At the HSE06 ΔSCF on r2SCAN+rVV10 geometries level, a C atom (in CH3; bonded to 3 H, and to Si of the surface) of reacted GaMe3 (split into C2H6Ga (on O) and CH3 (on Si)) on amorphous SiO2 with 4.1 Si-CH3 per nm² (coverage 0.69 per nm²) (remark: its lab check passed, but had no case like this; one small patch, and a learned potential made the glass; other products may be lower) shows a core-level C 1s binding energy (from the vacuum level of the adsorbate-free surface, calibrated to one measured line) of 289.32 eV.